DFT results

At the HSE level, BeCdSeTe (space group Pmm2) (+1.5% biaxial strain in the (100) plane) shows a volume of 26 Å³/atom.
At the r2SCAN+SOC level, CuZrGe (space group I4/mmm) shows a formation energy of -0.6 eV/atom.
According to HSE, ordered W₀.₅Mo₀.₅Rh (space group Pmm2) has a calculated band gap of 0.0 eV.
According to HISS, Mg₆Ga₃Si₂Ge (space group C2) has a volume of 19 Å³/atom.
At the Stillinger-Weber (force field) level, ordered Hg₀.₁₂₅Zn₀.₈₇₅Se (space group P3m1) shows a lowest optical phonon at the zone centre (negative if imaginary) of 23.72 cm⁻¹.
According to r²SCAN, Pt₂CuZn (space group P4/mmm) has a density of 15.62 g/cm³, a mean distance to the nearest neighbour of 2.647 Å, a lattice constant a of 3.971 Å, a lattice constant c of 3.500 Å and a mean distance from the Zn site to its 12 nearest neighbours of 2.700 Å.
At the MACE-MPA-0 (machine-learned potential) level, SrPbHf₂S₆ (space group Imm2) shows a formation energy of -1.4 eV/atom.
At the r²SCAN level, CrB-type TaB (remark: without LO-TO splitting) shows a highest zone-center phonon frequency of 605 cm-1.